Computed values

Calculations on monoclinic In₂N₇Sc₅ (space group C2/m) (-1.5% (001) biaxial strain) with PW91 yield a calculated lowest direct bandgap of 0.840 eV.

With HSE06@PBE, we obtain for trigonal CGa₂S (space group P3m1) a calculated lowest direct bandgap of 1.890 eV.

Calculations on tetragonal O₆Sr₂TiZr (space group P4mm) (at 4 gigapascals) with GGA-PBEsol yield a calculated lowest direct bandgap of 2.621 eV.

Calculations on wurtzite AlN with GGA-PBEsol yield a calculated lowest direct bandgap of 4.107 eV. In the lab, it shows a band gap of 6.2 eV (wurtzite, 298 K).